DFT results

Formula; Symmetry; Method; Result
AsCTiV; P-3m1, trigonal; r2SCAN meta-GGA; "Ti 3d projected DOS at the Fermi level (states/eV per Ti atom) 0.44; V 3d projected DOS at the Fermi level (states/eV per V atom) 0.43; C 2p projected DOS at the Fermi level (states/eV per C atom) 0.036; As 4s projected DOS at the Fermi level (states/eV per As atom) 0.010; As 4p projected DOS at the Fermi level (states/eV per As atom) 0.065"
CaCu₂ intermetallic; P6/mmm, hexagonal; r2SCAN meta-GGA; "unscreened free-electron (Drude) plasma energy 6.14 eV; smallest principal Drude plasma energy ħω_p 5.06 eV; lowest bulk plasmon energy 7.61 eV; −Re(ε)/Im(ε) at a wavelength of 633 nm 0.67; solar absorptance of an opaque sample 33 %; visible light transmittance of a 10 nm film 39 %"
AgAuZn₃ intermetallic; Pnma, orthorhombic; r2SCAN meta-GGA; heat of formation -0.09 eV/atom
Br₆Cl₂MgNa₆; Fm-3m, cubic; r²SCAN+rVV10 shifted to the HSE06 gap; "long-wavelength refractive index 1.68; high-frequency dielectric constant 2.82; n(589 nm) 1.70; νd 40; direct optical absorption onset E_onset at 1 μm⁻¹ 5.78 eV; theoretical offset of the absorption onset above the band gap 0.01 eV"
potassium lithium tin sulfide KLiSnS₂; C2/m, monoclinic; r²SCAN+rVV10; "in-plane effective electron mass m*e,∥ 0.30 m_0; conduction-band density-of-states effective mass 0.38 m_0; NC (300 K) 5.9e+18 cm⁻³; energy offset of the second conduction band from the first 0.60 eV; hole effective mass 3.7 m_0; hole effective mass parallel to the layers 4.8 m_0"
Sr₂Pt₅Cu₅ intermetallic; Pmmm, orthorhombic; r2SCAN meta-GGA; "C11 249 GPa; C12 97.3 GPa; C13 89.4 GPa; C22 234 GPa; C23 91.4 GPa; C33 212 GPa"
barium lutetium iridium oxide Ba₄LuIr₃O₁₂; R-3m, rhombohedral; r2SCAN meta-GGA; density of states at the Fermi level 0.37 per eV per atom
Sr6Zn2Bi; Immm; r2SCAN meta-GGA; "average Sr Bader charge 0.98 e; average Zn Bader charge -1.84 e; average Bi Bader charge -2.20 e"
Co2CrGa; Fm-3m; r2SCAN meta-GGA; "3d-projected electron count per Co site in the occupied bands 7.9; Co 3d-band center vs. EF (occupied states) -1.81 eV; 3d-projected electron count per Cr site in the occupied bands 5.1; Cr 3d-band center vs. EF (occupied states) -1.89 eV; 4s-projected electron count per Ga site in the occupied bands 1.2; Ga 4s-band center vs. EF (occupied states) -7.57 eV"
V₄Ni₁₅Cu intermetallic; P4/mmm, tetragonal; r2SCAN meta-GGA; "V 3d projected DOS at the Fermi level (states/eV per V atom) 1.35; Ni 3d projected DOS at the Fermi level (states/eV per Ni atom) 0.41; Cu 3d projected DOS at the Fermi level (states/eV per Cu atom) 0.29"
C₁₇H₁₄O₈; P-1, triclinic; r²SCAN+rVV10; "shortest H–O bond length 0.99 angstrom; shortest C–H bond length 1.08 angstrom; shortest C–O bond length 1.21 angstrom; shortest C–C bond length 1.34 angstrom"
HfTi₆In₅ intermetallic; Immm, orthorhombic; r2SCAN meta-GGA; magnetic moment per atom 0.00 Bohr magnetons per atom
C₁₆H₂₀FeLiN; P-1, triclinic; HSE06 hybrid DFT; theoretical Eg 4.72 eV
Sc₈AgGa₂ intermetallic; C2/m, monoclinic; r2SCAN meta-GGA; average volume per atom 22.1 Å^3/atom
LaZrCu₂ intermetallic; P4/mmm, tetragonal; r2SCAN meta-GGA; "La 5d projected DOS at the Fermi level (states/eV per La atom) 1.19; La 4f projected DOS at the Fermi level (states/eV per La atom) 0.12; Zr 4d projected DOS at the Fermi level (states/eV per Zr atom) 1.23; Cu 3d projected DOS at the Fermi level (states/eV per Cu atom) 0.16"
thallium strontium iron chloride TlSrFeCl₅; C2/c, monoclinic; HSE06 hybrid DFT; "theoretical minimum direct energy gap 3.67 eV; bandgap calculated with spin–orbit coupling (SOC) 3.59 eV"
magnesium nickel cobalt oxide MgNiCo₃O₈; R-3m, rhombohedral; r²SCAN+U; magnetic polarization J 0.086 T
yttrium rhodium iridium boride Y₂Rh₂Ir₃B₄; Fmmm, orthorhombic; r2SCAN meta-GGA; ρλ product along the least favorable axis 29.0 ×10⁻¹⁶ Ω m²
Br₂F₁₆Sb₃; C2/c, monoclinic; r²SCAN+rVV10; "average volume of antimony atoms by Bader partitioning 8.4 Å³; average volume of bromine atoms by Bader partitioning 27.7 Å³; average volume of fluorine atoms by Bader partitioning 15.7 Å³"
Y₂Ga₂Al₃ intermetallic; C2/m, monoclinic; r2SCAN meta-GGA; "Re εr at 633 nm wavelength 0.67; imaginary part of the relative permittivity at 633 nm 27"
barium vanadium sulfide Ba₃V₄S₁₃; C2/c, monoclinic; r²SCAN+rVV10; energy spacing of the two uppermost valence bands 0.00 eV
Pd3CuAu2; Cmmm; r2SCAN meta-GGA; bandgap calculated with spin–orbit coupling (SOC) 0.00 eV
La₃Cu₂Zn intermetallic; Cmmm, orthorhombic; r2SCAN meta-GGA; average volume per atom 24.9 Å^3/atom
Nb₂FeIn intermetallic; P4/mmm, tetragonal; r2SCAN meta-GGA; mean Fe spin moment together with the spin it induces in its surroundings 1.56 μ_B